Computed values

A surface Co atom (bonded to 7 Si, and to 2 C of the adsorbate; 0.2 Å below the adsorbate-free surface's top heavy atom) beside intact adsorbed hexafluoroacetylacetone (enol) on clean Si-Co-Si trilayer-terminated CoSi2(111) (0.91 nm⁻² coverage) was studied in r2SCAN ΔSCF on r2SCAN+rVV10 geometries (remark: its lab check passed, but had no case like this), where its Co 2p3/2 chemical shift referenced to the substrate's own Co 2p3/2 line equals 0.16 eV, its initial-state contribution to the Co 2p3/2 core-level shift relative to the substrate peak equals 0.27 eV and its final-state contribution to the Co 2p3/2 core-level shift relative to the substrate peak equals -0.11 eV.

Within r2SCAN, an In atom (bonded to 6 O; 2.86 Å from the defect) at interstitial H (charge +1; as a hydroxyl; nearest metals In at 2.6 Å, In at 2.8 Å, In at 2.9 Å, In at 3.0 Å and Ga at 3.1 Å) in amorphous In-Ga-Zn oxide (In:Ga:Zn = 2:2:1) (remark: such values missed their lab check, which had only other elements; a learned potential made the glass) is found to have a C_Q(¹¹⁵In) of -238 MHz and a ηQ of 0.36.